Computed values

DFT-LDA gives orthorhombic Ag1 Mg4 Sc4 Zn1 in Cmmm (remark: doubtful: it includes the strain energy of another functional's geometry) a ΔH$_{f}$ of -0.12 eV atom⁻¹.
MS-PBEl gives Li4OI2 in I4/mmm (remark: doubtful: it relaxed to a cell whose proportions differ from the given one's by over 8%) a ΔH$_{f}$ of -1.49 eV atom⁻¹.
PET-OMat-S (machine-learned potential) predicts that tetragonal Ca1 Ge1 Pd3 in P4mm (remark: without LO-TO splitting) has an ω$_{max}$(Γ) of 263 1/cm.
PET-OMAD-S (machine-learned potential) predicts that La4Cd3Ga in R-3m (remark: without LO-TO splitting) has an ω$_{max}$(Γ) of 126 1/cm.
hybrid DFT (HSE06) gives tetragonal Bi2 Na2 O2 S1 Se1 in P4mm (+1.5% axial strain along [001] at fixed cross-section) a theoretical E$_{g}$^dir of 2.070 eV.
DFT (r2SCAN) gives orthorhombic Br2 Cl3 Cs2 I1 Th1 in Fmm2 an average distance from Cl to the nearest atom of 2.669 Å.
DFT (PBEsol) predicts that trigonal Al1 Ga2 Ni2 in P-3m1 (+0.5% isotropic strain within the (0001) plane) has a volume per atom of 13.5 Å³ per atom.
DFT (PBEsol) gives rhombohedral As1 Cu1 Ge1 Te1 in R3m a volume per atom of 24.2 Å³ per atom.
HSEsol predicts that monoclinic Pd3 Pt6 Sc2 Y1 in C2/m has a volume per atom of 15.7 Å³ per atom.
optB88-vdW gives Nb2InC in R3m a mean density of states in a window of roughly ±0.2 eV centred on E$_{F}$ of 0.431 states/eV per atom and a mean Fermi speed of 4.375 10⁵ m/s.
SOGGA11 gives orthorhombic Pb1 S1 Se3 Sn3 in Amm2 a volume per atom of 25.7 Å³ per atom.
hybrid DFT (HSE06) predicts that rhombohedral Br6 Na1 Rh1 in R-3 has a lowest zone-center optical phonon frequency (negative if imaginary) of 39.74 1/cm.
optPBE-vdW predicts that MgPtCuPb in F-43m has a lowest zone-center optical phonon frequency (negative if imaginary) of 63.65 1/cm.
PET-OMAD-S (machine-learned potential) gives monoclinic Ba1 C2 Mg1 N4 in P2/m a volume per atom of 14.7 Å³ per atom.
PBEsol+SOC gives cubic Mn1 Si4 in Im-3m (using the MnGe$_{4}$ cell parameters) a net spin moment of 0.45 Bohr magnetons per atom.
PBE0 gives orthorhombic Hf1 O8 Si1 Sn2 in Imm2 a theoretical energy gap of 4.58 eV.
B1WC gives monoclinic Ga1 La1 Se2 in P2$_{1}$ (+3% (001) biaxial strain, out-of-plane dimension fixed) a theoretical energy gap of 1.31 eV.
SevenNet-l3i5 (machine-learned potential) predicts that K2AuF in R-3m (remark: without LO-TO splitting) has an ω$_{max}$(Γ) of 144 1/cm.
DFT (PBEsol) predicts that trigonal Cu2 P2 Zr1 in P-3m1 has a lowest zone-center optical phonon frequency (negative if imaginary) of 110.4 1/cm.
Stillinger-Weber (force field) gives Cd2HgZnSe4 in P-4m2 a lowest zone-center optical phonon frequency (negative if imaginary) of 54.13 1/cm.
DFT (r2SCAN) gives cubic Ag3 Te4 V1 in P-43m a lattice parameter along the a axis of 6.409 Å, a crystal density of 5.583 g cm⁻³ and a mean NN distance of 2.654 Å.
CHGNet 0.3.0 (machine-learned potential) predicts that SnSi3Ge4 in P3m1 has a lowest zone-center optical phonon frequency (negative if imaginary) of 32.62 1/cm.
rVV10 gives AgC2S2O6F6 in P-1 a theoretical energy gap of 0.00 eV.
DFT (PBEsol) predicts that cubic Al1 Zn7 in Fm-3m has a volume per atom of 14.5 Å³ per atom.
DFT (PBEsol) gives trigonal Ca2 Mg1 Se3 in P-3m1 (remark: without LO-TO splitting) an ω$_{max}$(Γ) of 287 1/cm.
DFT (r2SCAN) predicts that orthorhombic Sc1 Zn1 Zr4 in Cmmm (using the ScZr$_{4}$Mg cell parameters) has a lowest zone-center optical phonon frequency (negative if imaginary) of 62.35 1/cm.
DFT (r2SCAN) predicts that tetragonal ordered Zr$_{0.5}$Hf$_{0.5}$Ir$_{3}$ in P4/mmm has a crystal density of 19.19 g cm⁻³, a mean NN distance of 2.785 Å, a lattice parameter along the a axis of 5.585 Å, a lattice parameter c of 3.948 Å and an average distance from the Hf site to its 12 nearest neighbors of 2.788 Å.
DFT (r2SCAN) predicts that tetragonal Ge4 Ni2 Ti1 Zr1 in P4mm has a volume per atom of 15.3 Å³ per atom.
HISS+SOC predicts that cubic Ag5 Sr1 in F-43m has a theoretical energy gap of 0.00 eV.
DFT (r2SCAN) predicts that Hg3S2Te in Imm2 (remark: without LO-TO splitting) has an ω$_{max}$(Γ) of 263 1/cm.
N12 predicts that tetragonal ordered CaSe$_{0.5}$Te$_{0.5}$ in P4/mmm has a theoretical E$_{g}$^dir of 1.550 eV.
HSE06+BSE gives monoclinic Ba2 Br2 C1 N2 in C2/m an E$_{b}$ (lowest direct exciton) of 1.147 eV and a n(589 nm) with excitonic effects of 1.996.